Simulation summary

compound & case & theory & remark & result \\
\hline
bare (111) face of copper & (cyclopentadienyl)trimethoxohafnium adsorbed on a full inhibitor layer of acetic acid (bound by AcOH → C2H3O2* + ½ H2; 6.7 per nm²), cell footprint 1.48 nm² & r2SCAN+rVV10 & not checked against measurements & energy of molecular adsorption, with negative values meaning bound -0.50 eV \\
bare Mo(110) & reaction MoO2Cl2 → MoO2Cl2* (between the inhibitors) at a full inhibitor layer of octylphosphonic acid (bound by OctPO3H2 → PC8H18O3* + ½ H2; 5.9 per nm²), less one molecule per cell,, 1.54 nm² cell & optB88-vdW//r2SCAN+rVV10 & not checked against measurements; a product has no bond to the surface, and might desorb; other bonds change too; the reference layer relaxed to a lower form & ΔE$_{r}$ for forming the adsorbed products from the non-interacting reactants -2.48 eV \\
bare W(110) & reaction Mo(C6H6)2 → C12H11Mo* + H* (by C-H scission) at a full inhibitor layer of butanethiol (bound by BuSH → C4H9S* + ½ H2; 6.1 per nm²), less one molecule per cell,, 1.48 nm² cell, gas at 10 Pa & transition-state theory on r2SCAN+rVV10 & not checked against measurements; a structure isn't fully relaxed; assumes that the H is carried off; from a constrained structure, not a true saddle; the inhibitors move aside, over an unknown barrier; the reference layer relaxed to a lower form; the top may be a constrained point on the way into the layer; with estimated vibrations & log₁₀ of the net reaction rate per surface site (s⁻¹) at 150 °C, side reactions ignored -11.9; log₁₀ of the net reaction rate per surface site (s⁻¹) at 250 °C, side reactions ignored -9.7; log₁₀ of the net reaction rate per surface site (s⁻¹) at 350 °C, side reactions ignored -8.2 \\
wurtzite CoO(0001) with 5.7 bridging OH per nm² (a model of cobalt's native oxide), carrying the product of Ru(dmbd)(CO)3 → Ru(dmbd)(CO)2* + CO & reaction Ru(dmbd)(CO)2* + H2 → Ru(dmbd)(CO)2(H2) (which leaves the surface), 1.40 nm² cell, gas at 10 Pa & transition-state theory on optB88-vdW//r2SCAN+rVV10 & not checked against measurements; other bonds change too; this method nearly closes the oxide's gap & log₁₀ of the net reaction rate per surface site (s⁻¹) at 150 °C, side reactions ignored -10.0; log₁₀ of the net reaction rate per surface site (s⁻¹) at 250 °C, side reactions ignored -6.7; log₁₀ of the net reaction rate per surface site (s⁻¹) at 350 °C, side reactions ignored -4.9; log₁₀ of the net reaction rate per surface site (s⁻¹) at 450 °C, side reactions ignored -3.8 \\
amorphous MoO$_{3}$ with 4.1 OH/nm² (model of the native oxide on Mo) & reaction O-H* + MoCl5 → O-MoCl4* + HCl at a full inhibitor layer of bis(dimethylamino)dimethylsilane (bound by SiMe2(NMe2)2 + H* → SiC4H12N* + C2H7N; 2.0 per nm²), surface cell area 1.46 nm², p = 10 Pa & transition-state theory on HSE06-D3(BJ)//r2SCAN+rVV10 & not checked against measurements; a structure isn't fully relaxed; from a constrained structure, not a true saddle; its electronic state is in doubt; one patch of a glass that a learned potential made; with estimated vibrations & log₁₀ of the net reaction rate per surface site (s⁻¹) at 250 °C, side reactions ignored 0.1; log₁₀ of the net reaction rate per surface site (s⁻¹) at 400 °C, side reactions ignored 0.0; log₁₀ of the net reaction rate per surface site (s⁻¹) at 550 °C, side reactions ignored 0.0 \\
pristine (100) surface of TiN & reaction [C2H5S]* + Ru(EtCp)2 → EtCp* + [C2H5S]Ru(EtCp) (Ru(EtCp)2 = bis(ethylcyclopentadienyl)ruthenium) at a full inhibitor layer of ethanethiol (bound by EtSH → C2H5S* + ½ H2; 5.0 per nm²), surface cell area 1.78 nm², p = 10 Pa & transition-state theory on optB88-vdW//r2SCAN+rVV10 & not checked against measurements; a higher saddle may lie on the way; no saddle was found; other bonds change too; the products lie above the transition state; with estimated vibrations & log₁₀ of the net reaction rate per surface site (s⁻¹) at 150 °C, side reactions ignored -38.3; log₁₀ of the net reaction rate per surface site (s⁻¹) at 250 °C, side reactions ignored -30.3; log₁₀ of the net reaction rate per surface site (s⁻¹) at 350 °C, side reactions ignored -24.9 \\
amorphous HfO$_{2}$ with 6.7 OH per 100 Å² of surface & (cyclopentadienyl)indium adsorbed on a full inhibitor layer of (dimethylamino)trimethylsilane (bound by SiMe3(NMe2) + H* → SiC3H9* + C2H7N; 2.5 per nm²), cell footprint 1.19 nm² & transition-state theory on HSE06-D3(BJ)//r2SCAN+rVV10 & not checked against measurements; one patch of a glass that a learned potential made; with estimated vibrations & Arrhenius activation energy for molecular desorption (250 °C) 0.64 eV; log10 of the molecular desorption rate constant in s⁻¹ at 150 °C 8.5; log10 of the molecular desorption rate constant in s⁻¹ at 250 °C 9.9; log10 of the molecular desorption rate constant in s⁻¹ at 350 °C 10.9 \\
methylated amorphous SiO2 (a model of SiOCH), with 2.8 Si-CH3 and 1.4 OH per nm², carrying the product of Mo(CO)6 → Mo(CO)5* + CO & H2 adsorbed, cell footprint 1.45 nm² & r2SCAN+rVV10 & one patch of a glass that a learned potential made; the slab may have a lower form & entropy of adsorption in the harmonic approximation at 250 °C and 1 bar -67 J/(mol K) \\
β-Si3N4(0001) with 6.0 OH and 6.0 NH per nm², carrying the product of O-H* + Ru(PhEt)(Et-chd) → O-Ru(PhEt)(Et-chd·H)* & reaction Ru(PhEt)(Et-chd·H)* + H2 → RuH(PhEt)* + Et-chd·H2, surface cell area 1.50 nm², p = 10 Pa & transition-state theory on HSE06-D3(BJ)//r2SCAN+rVV10 & not checked against measurements; a lower path may exist; the slab has a lower form & Arrhenius activation energy E$_{a}$ with the adsorbed state as initial state, T = 250 °C 0.68 eV; log10 of the surface reaction rate constant relative to the adsorbed state, k in s⁻¹, T = 250 °C 4.1; log10(k_−1/s⁻¹) for the reverse step at 250 °C 12.7; lg of the reactive collision probability at the surface at 250 °C -8.5 \\
bare (110) face of tantalum & tricarbonyl(trimethylenemethane)ruthenium adsorbed, cell footprint 1.23 nm² & r2SCAN+rVV10 & the adsorbed molecule has a nearly broken bond & closest C···Ta contact, C of the molecule to Ta of the surface 2.15 Å; closest Ru···Ta contact, Ru of the molecule to Ta of the surface 2.83 Å; closest O···Ta contact, O of the molecule to Ta of the surface 2.24 Å; largest relative Ru–C bond length change (elongation) in the adsorbed molecule 75 %; net Bader charge on the adsorbed molecule -4.31 e \\
hydroxylated m-ZrO$_{2}$(-111) with 4.5 bridging OH/nm² & reaction Zr(NMe2)4 → Zr(NMe2)3* + NMe2* (Zr(NMe2)4 = tetrakis(dimethylamido)zirconium) at a full inhibitor layer of aniline (bound by aniline + OH* → C6H6N* + H2O; 2.3 per nm²), less one molecule per cell,, surface cell area 1.33 nm², p = 10 Pa & transition-state theory on optB88-vdW//r2SCAN+rVV10 & not checked against measurements; with estimated vibrations & log10 of the surface reaction rate constant relative to the adsorbed state, k in s⁻¹, T = 250 °C 8.7 \\
amorphous TiO2 with 4.1 OH per nm², carrying the product of O-H* + Ru(C6H6)(chd) → O-Ru(C6H6)(chd·H)* & H2 adsorbed, 1.46 nm² cell & rev-vdW-DF2//r2SCAN+rVV10 & not checked against measurements; one patch of a glass that a learned potential made & energy of molecular adsorption, with negative values meaning bound -0.09 eV \\
Cu2O(100) with 5.6 bridging OH per nm² (a model of copper's native oxide), carrying the product of Mo(C6H6)2 → C12H11Mo* + H* (by C-H scission) & H2 adsorbed, 1.43 nm² cell & r2SCAN+rVV10 & the precursor's own reaction is doubtful & μ$_{cell}$(after adsorption) − μ$_{cell}$(before adsorption), positive for the positive end outward 0.00 e Å; vibrational zero-point term in the adsorption energy 0.07 eV; entropy of adsorption in the harmonic approximation at 250 °C and 1 bar -81 J/(mol K) \\
clean C54 TiSi$_{2}$(001) versus amorphous SiO$_{2}$ with 4.1 OH groups per nm² & initial uptake of (2,4-dimethylpentadienyl)(ethylcyclopentadienyl)ruthenium with no inhibitor, precursor pressure of 10 Pa & transition-state theory on r2SCAN+rVV10 (no better than guessing on published processes) & this method missed its lab check on sticking probabilities; first steps on ideal surfaces, not a film's selectivity; one patch of a glass that a learned potential made; the slab has a lower form; this approach missed its lab check on selectivity; uptake on SiO2 is rough; uptake on TiSi2(001) may be too high & decades of uptake selectivity, TiSi$_{2}$(001) over SiO$_{2}$, at 250 °C 7.1; decades of uptake selectivity, TiSi$_{2}$(001) over SiO$_{2}$, at 350 °C 5.8 \\
bare Ru(0001) & reaction [C4H9Si]H* + HfCl4 → [C4H9Si]HfCl3* + HCl at a full inhibitor layer of butylsilane (bound by SiH3(nBu) → SiC4H10* + H2; 6.3 per nm²), less one molecule per cell,, 1.57 nm² cell, gas at 10 Pa & transition-state theory on rev-vdW-DF2//r2SCAN+rVV10 & not checked against measurements; from a constrained structure, not a true saddle; other bonds change too; the reference layer relaxed to a lower form; the separated products may be too high; the top may be a constrained point on the way into the layer; with estimated vibrations & log₁₀ of the net reaction rate per surface site (s⁻¹) at 150 °C, side reactions ignored -32.3; log₁₀ of the net reaction rate per surface site (s⁻¹) at 250 °C, side reactions ignored -26.2; log₁₀ of the net reaction rate per surface site (s⁻¹) at 350 °C, side reactions ignored -22.0 \\
Si$_{0.5}$Ge$_{0.5}$(100)-(2×1):H (1 H per dimer atom) & reaction Si-H* + Si3H8 → Si-SiH(SiH3)2* + H2, cell footprint 1.22 nm² & HSE06-D3(BJ)//r2SCAN+rVV10 & r2SCAN+rVV10 missed its lab check on barriers; one random arrangement of the alloy & E$_{a}$ from the adsorbed state 2.11 eV; ΔE‡ relative to the separated reactants 1.42 eV \\
Si(100)-(2×1):Cl with one Cl per dimer atom & methoxo(methyl)bis(methylcyclopentadienyl)hafnium adsorbed, cell footprint 1.18 nm² & HSE06-D3(BJ)//r2SCAN+rVV10 & not checked against measurements & energy of molecular adsorption, with negative values meaning bound -0.69 eV \\
bare NiSi(010), in the setting Pnma, whose b is the shortest axis & bis(ethylcyclopentadienyl)ruthenium adsorbed on a full inhibitor layer of aniline (bound by aniline → C6H6N* + H*; 2.7 per nm²), 1.13 nm² cell & transition-state theory on optB88-vdW//r2SCAN+rVV10 & not checked against measurements; the slab has a lower form; with estimated vibrations & Arrhenius activation energy for molecular desorption (250 °C) 1.12 eV; log10 of the molecular desorption rate constant in s⁻¹ at 150 °C 4.9; log10 of the molecular desorption rate constant in s⁻¹ at 250 °C 7.5; log10 of the molecular desorption rate constant in s⁻¹ at 350 °C 9.2 \\
bare (111) face of iridium & reaction HfCp(NMe2)3 → C11H22HfN3* + H* (by C-H scission; HfCp(NMe2)3 = (cyclopentadienyl)tris(dimethylamido)hafnium), surface cell area 1.02 nm², p = 10 Pa & transition-state theory on optB88-vdW//r2SCAN+rVV10 & r2SCAN+rVV10 missed its lab check on sticking probabilities; assumes that the H is carried off; crowded by its periodic images; the adsorbed molecule has a nearly broken bond & log₁₀ of the net reaction rate per surface site (s⁻¹) at 150 °C, side reactions ignored 2.2; log₁₀ of the net reaction rate per surface site (s⁻¹) at 250 °C, side reactions ignored 3.9; log₁₀ of the net reaction rate per surface site (s⁻¹) at 350 °C, side reactions ignored 4.0; log₁₀ of the net reaction rate per surface site (s⁻¹) at 450 °C, side reactions ignored 4.0 \\
bare WC(0001), ending in W & reaction HfCp(NMe2)3 → Hf(NMe2)3* + C5H5* (HfCp(NMe2)3 = (cyclopentadienyl)tris(dimethylamido)hafnium), 0.88 nm² cell, gas at 10 Pa & transition-state theory on rev-vdW-DF2//r2SCAN+rVV10 & this method missed its lab check on sticking probabilities; a higher saddle may lie on the way; crowded by its periodic images; with estimated vibrations & log10 of the surface reaction rate constant relative to the adsorbed state, k in s⁻¹, T = 250 °C -0.1 \\
bare (0001) face of cobalt & reaction Ru(PhEt)(Et-chd) → Ru(Et-chd)* + PhEt* (Ru(PhEt)(Et-chd) = (1-ethyl-1,4-cyclohexadiene)(ethylbenzene)ruthenium), cell footprint 1.47 nm² & rev-vdW-DF2//r2SCAN+rVV10 & r2SCAN+rVV10 missed its lab check on barriers; from a constrained structure, not a true saddle & ΔE‡ relative to the separated reactants -1.60 eV \\
disordered RuO2 layer on Ru(0001), with 3.8 OH per nm² (a model of ruthenium's native oxide) & H2 adsorbed on a full inhibitor layer of acetic acid (bound by AcOH + OH* → C2H3O2* + H2O; 3.8 per nm²), 1.57 nm² cell, gas at 10 Pa & transition-state theory on rev-vdW-DF2//r2SCAN+rVV10 & r2SCAN+rVV10 missed its lab check on layers' densities and losses; its electronic state is in doubt; one patch of a glass that a learned potential made & log10 θ$_{mol}$,eq (fractional, non-reactive) at 250 °C -9.8 \\
bare cubic-phase TaN(100) with a distortion & tetrakis(ethylmethylamido)hafnium adsorbed, cell footprint 1.54 nm² & r2SCAN+rVV10 & not checked against measurements; a structure isn't fully relaxed; the ideal slab's distortion is peculiar to this cell & energy of molecular adsorption, with negative values meaning bound -3.87 eV \\